formula, symmetry, case, functional, remark, result
ferroelectric orthorhombic hafnium oxide, -, "fluorine–aluminum defect pair (F_{O}–Al_{Hf}), charge -1, spin 1/2, on the O site with 3 Hf at a mean 2.10 Å, about C1 symmetry, nucleus: Hf with 7 O at 2.06 to 2.27 Å, 3.46 Å from the atom with the most spin", r2SCAN on HSE06 geometries, "hardly checked against measurements for such a metal; this charge is never the stable one; the electron may be partly the host's own; the orbital term is left out, and may be large; the isotropic part lacks core polarization", ¹⁷⁷Hf isotropic hyperfine parameter a_iso -14.0 MHz; ¹⁷⁷Hf anisotropic hyperfine parameter b (A∥ = a + 2b) 1.54 MHz
a Si vacancy near the interface of Si4O5N2 on Si(001), -, "3.4 Å into the Si from interface 1, at a site bonded to 4 Si", HSE, one site in one model; one charge is only metastable; the defect moves or rebonds away from this site; a nearby site is lower; a lower state of another sort isn't counted; not converged with the cell's size; this method missed its lab check, "E(-2/-3) − E_V, with E_V of Si 1.37 eV; E_CBM(Si) − ε(-2/-3) -0.24 eV; E_t − E_v (-2/-3), a-Si4O5N2 3.87 eV; thermodynamic transition level (-2/-3), energy below the conduction band minimum of amorphous Si4O5N2 2.13 eV"
Sn lattice diffusion in face-centred cubic Rh, -, -, RPBE, the same calculation in r2SCAN missed its lab check, energy of substitutional Sn relative to the lowest-energy Sn configuration there 0.00 eV; excess energy of the Sn_Rh–V_Rh defect complex over the most favorable Sn state there 1.39 eV
amorphous In-Ga-Zn oxide (In:Ga:Zn = 3:1:1), -, "O atom (bonded to 1 In, 1 Ga and 1 Zn; 2.97 Å from the defect) at an O vacancy holding one H (charge -1; as H on metal; the missing O was bonded to 4 In; nearest metals In at 2.2 Å, In at 2.3 Å, In at 2.5 Å, In at 2.6 Å and Ga at 3.5 Å)", LAK on r2SCAN geometries, "such values missed their lab check; a learned potential made the glass; it may ionize in a larger cell; metals trap two of the electrons, and in HSE06 such forms are almost never as stable as charge +1", ¹⁷O C_Q 5.69 MHz
"clean, distorted cubic TaN(100) surface", -, "C atom (bonded to 2 H and C, and to Ta of the surface; one of 2 alike) of intact adsorbed C2H4, adsorption density 0.65 nm⁻²", PBEsol ΔSCF on r2SCAN+rVV10 geometries, "not checked against measurements; the thin slab distorts; the surface is metastable, as it has a lower form; the slab is probably too thin, so it may be 0.4 eV off", vacuum-referenced C 1s binding-energy shift (work function of the adsorbate-free surface added) vs. gas-phase C2H4 (C bonded to 2 H and C) -4.21 eV
C-type yttrium oxide, -, "vacancy–fluorine defect pair (V_{O}–F_{O}), charge 0, spin 1/2, about C1 symmetry, nucleus: Y with 5 O at 2.21 to 2.36 Å, 3.88 Å from the atom with the most spin", DD-PBE0 on HSE06 geometries, "hardly checked against measurements for such a metal; the orbital term is left out, and may be large; the isotropic part lacks core polarization", isotropic part of the ⁸⁹Y hyperfine tensor 12.1 MHz; axial component b of the ⁸⁹Y hyperfine tensor (where A∥ = a + 2b) -2.97 MHz
sublimation Zn2(C17H32N3)2(Et)2(s) → Zn2(C17H32N3)2(Et)2(g) (C17H32N3 has SMILES CCN(CC)C(=NC1CCCCC1)[N-]C1CCCCC1), -, "molecular crystal, space group P-1", rev-vdW-DF2, "this method missed its lab check on differences between like compounds; probably too high, as the crystal has no thermal expansion or disorder; a very soft mode may overstate the entropy and pressure", "ΔS_sub(298 K, 1 bar) 320 J/(mol K)"
hexagonal boron nitride (BN), "P6_3/mmc, No. 194", "layered hexagonal, tensile strain along [2-1-10], remaining stress components relaxed to zero", r2SCAN+rVV10, -, true axial stress σ_t under 15% tensile strain 89.7 GPa; true axial stress σ_t under 17.5% tensile strain 98.1 GPa; true axial stress σ_t under 18.8% tensile strain 100.4 GPa; true axial stress σ_t under 20% tensile strain 103.6 GPa; true axial stress σ_t under 22.5% tensile strain 108.6 GPa
OH-terminated amorphous SiO2 (4.1 OH nm⁻²), -, "reaction O-H* + O-Al(OiPr)2* → (O)2Al(OiPr)* + iPrOH (later ligand exchange; following O-H* + Al(OiPr)3 → O-Al(OiPr)2* + iPrOH; the grafted Al is bonded to one O and one OH of the surface), computational cell spanning 1.45 nm^2", HSE06-D3(BJ)//r2SCAN+rVV10, one patch of a glass that a learned potential made, theoretical thin-slab band gap including surface states before the reaction 5.81 eV; highest occupied level of the slab relative to the vacuum level before the reaction -7.28 eV; pre-reaction slab LUMO (vs. vacuum) -1.47 eV; theoretical transition-state bandgap of the thin slab with surface states included 5.96 eV; theoretical energy gap of the reacted thin slab including surface states once any gaseous product has left 6.35 eV; post-reaction HOMO level of the slab relative to E_vac (any gaseous by-product removed) -7.91 eV
interstitial boron at the metastable variant of the coincidence interface of θ-phase CuAl2(001) with Al termination and TaN(0001) with the WC structure and Ta termination, -, "1 solute per 1.08 nm², 3:15 surface unit cell match, twist angle 15°, TaN strain 0.1% and -3.7%", RPBE, "the same calculation in r2SCAN missed its lab check; an idealized interface, with no sites tried inside the TaN; the clean interface may be only metastable; the fracture surfaces are metastable; the conductor would break within itself first", "solute-induced change in the work of separation per solute atom in the Rice-Wang model, solute on the CuAl2 side after fracture (negative = embrittling) 0.52 eV"
isolated C adatom on Ru(10-10), -, -, GGA-PBEsol, the same calculation in r2SCAN+rVV10 missed its lab check on barriers, lowest hopping diffusion barrier 0.803 eV
O vacancy occupied by a single H atom in amorphous In-Sn-Zn-O (In:Sn:Zn = 4:1:1), -, "In–H–In bridge in charge state -1, bonds of 1.92 and 1.98 Å, min. H···O separation 2.53 Å", r²SCAN, a learned potential made the glass; this method's wavenumbers just missed their lab check, highest H vibrational frequency in the harmonic approximation 1342 cm-1; Bader net charge on hydrogen -0.48 e
amorphous In-Ga-Zn oxide (In:Ga:Zn = 1:1:2), -, "Zn atom (bonded to 3 O and 1 H; to 4 O without the defect; 1.72 Å from the defect) at an O vacancy holding one H (charge +1; as H on metal; the missing O was bonded to 1 Ga and 3 Zn; nearest metals Zn at 1.8 Å, Zn at 1.8 Å, Zn at 2.2 Å, Ga at 2.7 Å and Zn at 3.3 Å)", r²SCAN, "not checked against measurements; a learned potential made the glass; without the cell's charged background, about 0.2 eV higher per unit of positive charge; with the core hole its sign may differ", "Zn 1s binding energy shift in the initial-state approximation, relative to the Zn mean in the pristine film 0.41 eV; initial-state chemical shift of the Zn 1s XPS binding energy from the same atom's defect-free value 0.56 eV"
β-Si3N4(0001) with 6.0 NH2 and 6.0 NH per nm², -, "reaction Ta-N-H* + Si2Cl6 → Ta-N-Si(SiCl3)Cl2* + HCl (next cycle's ligand exchange; following N-H* + TaCl5 → N-TaCl4* + HCl and then N-TaCl4* + NH3 → N-TaCl3(NH2)* + HCl and then N-TaCl3(NH2)* + NH3 → N-TaCl2(NH2)2* + HCl and then N-TaCl2(NH2)2* + NH3 → N-TaCl(NH2)3* + HCl and then N-TaCl(NH2)3* + NH3 → N-Ta(NH2)4* + HCl; the grafted Ta is bonded to one NH of the surface; SiCl3 = trichlorosilyl), 1.50 nm² cell", r2SCAN+rVV10, -, change in zero-point energy from the adsorbed initial state to the transition state -0.05 eV; ZPE(TS) − ZPE(separated reactants) 0.04 eV; zero-point correction to the adsorption energy of the unreacted molecule 0.08 eV
wurtzite aluminum nitride, "P6_3mc, No. 186", "zirconium–zinc defect pair (Zr_{Al}–Zn_{Al}), charge +1, spin 1/2, about Cs symmetry, nucleus: Zn with 4 N at 1.96 to 2.18 Å, part of the defect, 2.18 Å from the atom with the most spin", PBEsol on HSE06 geometries, -, zinc-67 nuclear quadrupole coupling constant (NQCC) 41.2 MHz; Voronoi atomic spin population ρ 0.060 electrons
polar orthorhombic (Pca21) HfO2 with Mg on 3.12% of the cation sites and Ta on 6.25% of the cation sites, -, "stress-free, one quasi-random Hf29Ta2MgO64 cell", LDA, not checked against measurements, theoretical band-gap energy (counting any defect levels) 3.67 eV
4H-silicon carbide, -, "complex formed by a substitutional vanadium impurity at the silicon site and a substitutional chlorine impurity at the carbon site, 4H polytype, charge 0, spin 1, on the quasi-cubic site of C and the quasi-cubic site of Si, about Cs symmetry, nucleus: Cl with 2 Si at 2.23 to 2.24 Å and 1 V at 2.35 Å, part of the defect, 2.35 Å from the atom with the most spin", r2SCAN on HSE06 geometries, -, ³⁵Cl quadrupole coupling constant 20.1 MHz; Voronoi atomic spin population ρ 0.040 electrons
a-GaZnO (Ga:Zn = 1:2), -, "H atom (of a hydroxyl; nearest O at 0.969 and 2.12 Å; its O has Ga at 1.89 Å (which has 4 O), Zn at 2.03 Å (4 O)) at interstitial H (charge -1; as a hydroxyl; nearest metals Ga at 2.5 Å, Zn at 2.6 Å, Ga at 2.7 Å, Zn at 2.7 Å and Zn at 2.7 Å)", LAK on r2SCAN geometries, "such values missed their lab check, which had only other elements; a learned potential made the glass; metals trap two of the electrons, and in HSE06 such forms are almost never as stable as charge +1", ²H quadrupole coupling constant C_Q 0.282 MHz; EFG asymmetry parameter η 0.07
clean (100)-oriented TiN surface, -, "Cl atom (in Cl3Si; bonded to Si, and to Ti of the surface; one of 4 alike) of the adsorbed product of the step Si2Cl6 → SiCl3* + SiCl3* (SiCl3 = trichlorosilyl), adsorption density 0.86 nm⁻²", RPBE ΔSCF on r2SCAN+rVV10 geometries, "its lab check passed, but had no case like this; the product may have lower forms", "E_B(Cl 2p3/2) (E_F = 0, calibrated to one experimental line) 199.80 eV"
gas-phase dissociation Cu(allyl)2 → Cu(allyl) + allyl, -, -, CCSD(T)//ωB97X-D3(BJ), not checked against measurements, bond cleavage energy at 0 K 1.68 eV
"hydroxylated hexagonal La2O3(0001), with 10.0 OH per nm²", -, "reaction O-ZrCl3* + H2O → O-ZrCl2(OH)* + HCl (co-reactant's ligand exchange; following O-H* + ZrCl4 → O-ZrCl3* + HCl; the grafted Zr is bonded to one O and two OH of the surface), 1.20 nm² cell", rev-vdW-DF2//r2SCAN+rVV10, not checked against measurements, "E_ads before reaction (negative = bound) -0.88 eV; reaction energy with both reactants and products at infinite separation 0.57 eV; product-complex energy relative to the separated reactants (products adsorbed, not yet desorbed) 0.04 eV; energy required to desorb the gaseous product 0.54 eV"
"boron-doped anatase TiO2 (12 f.u. cell, 3 Ti → B, 1 additional B inserted interstitially)", -, "space group P1, fully optimized lattice, most stable atomic arrangement found, axes referred to ideal anatase with a ≤ b", LDA, the same calculation in r2SCAN+rVV10 missed its lab check, soft-mode frequency along the a axis 462 cm-1; frequency of the b-polarised soft phonon 424 cm-1; c-axis soft-mode frequency 424 cm-1; ratio of the soft-mode dielectric strength to the ionic permittivity along a 0.19; Δε_soft/ε_ion along b 0.13; Δε_soft/ε_ion along c 0.09
orthorhombic platinum silicide (PtSi), "Pnma, No. 62", "(100) surface, MnP structure type, b < a < c setting, 16.8 Å thick slab, 1×1 relaxation cell, cut across an interplanar spacing of 0.81 Å, both faces Si-terminated, for the Si atom 1.82 Å beneath the outermost atom", r²SCAN, "in r2SCAN the structure is unstable, or nearly so, even before it's strained", atomic displacement along the outward surface normal from the bulk-truncated position 0.12 angstrom; in-plane shift Δr_∥ from the bulk lattice site 0.07 angstrom; partial charge from Bader analysis 1.58 e; d_min(Si-Pt) 2.34 angstrom
Si-terminated hexagonal MoSi2(10-11) with one Mo atom 1.2 Å below the surface replaced by Nb, -, -, BEEF-vdW on rescaled rev-vdW-DF2 geometries, the same calculation in rev-vdW-DF2 missed its lab check on pure metals, "substitution energy E_sub (Nb on the Mo site, elemental solid reference states) -0.10 eV; segregation energy ΔE_seg referenced to a like site 4.6 Å beneath the surface (negative values favour this site) 0.04 eV"